[PBEsol] Cu2ScAlO4 (space group P-3m1) (remark: doubtful): harmonic mean of the directional hole effective masses = 1.356 mₑ
[rSCAN] Sr4MoWCr2O12 (space group I4/mmm) (remark: not the ground state; doubtful): total magnetic moment per atom = 0.2 μ_B/atom
[r2SCAN] AgHgO (space group P4/mmm) (remark: without LO-TO splitting): ω_max(Γ) = 489 cm^-1
[PBE] MgZn2SeTe2 (space group P3m1): bulk elastic modulus = 42 GPa